At the TASK level, V_In + H near the interface of a-Al2O3 on bixbyite In2O3(001) (3.7 Å into the bixbyite In2O3 from interface 1) (remark: one site in one model; a metastable level in HSE06; the same calculation in HSE06 missed its lab check) shows an ε(+1/0) above E_V of bixbyite In2O3 of 0.90 eV, an ε(0/-1) above E_V of bixbyite In2O3 of 0.40 eV and an ε(-1/-2) above E_V of bixbyite In2O3 of 0.56 eV.